DFT results

* CdTeMoO₆ in P4̄2₁m, +2% biaxial strain in (001), no Poisson relaxation: PET-MAD-S 1.6+D3(BJ) (machine-learned potential) (remark: without LO-TO splitting) highest-frequency Γ mode without LO–TO splitting 943 cm⁻¹
* SrLuMn₄O₇ in Cc: PBE+U highest spin moment of any atom 4.540 Bohr magnetons